Computed values

Formula & Space group & Case & Theory & Quadrupole coupling eQVzz/h of ⁶⁹Ga [MHz] & Net spin on the atom (in its Voronoi cell) [electrons] \\
\hline
wurtzite GaN & P63mc & As on N's site next to As on N's site, charge +1, spin 1/2, about Cs symmetry, nucleus: Ga with 3 N at 1.92 to 1.93 Å and 1 As at 2.28 Å, 2.28 Å from the atom with the most spin, mean of 2 alike & PBEsol on HSE06 geometries & 12.3 & 0.003 \\